DFT results

With r2SCAN+rVV10, we obtain for ordered PtSnTe$_{0.5}$S$_{0.5}$ (space group P2$_1$, no. 4) a density of 10.23 g/cc and a cohesion energy of 4.71 eV/atom.
Calculations on SrCoS$_2$O$_8$ (space group R$\bar{3}$, no. 148) with r2SCAN+U yield a density of 3.99 g/cc and a formation energy with respect to competing phases of 24 meV per atom.
With DFT-r2SCAN, we obtain for Ti$_3$MgN$_4$ (space group Pm$\bar{3}$m, no. 221) a density of 4.90 g/cc, a formation energy with respect to competing phases of 7 meV per atom, a cohesion energy of 6.13 eV/atom and a DOS at the Fermi level of 0.24 per eV per atom.
In the lab, VNaO3 (β, metamunirite, Pnma) shows a density of 2.92 g/cm³ (calculated from unit cell, X-ray). Calculations on VNaO$_3$ (space group R3c, no. 161) with DFT-r2SCAN yield a density of 3.79 g/cc, a formation energy with respect to competing phases of 62 meV per atom and a cohesion energy of 5.28 eV/atom.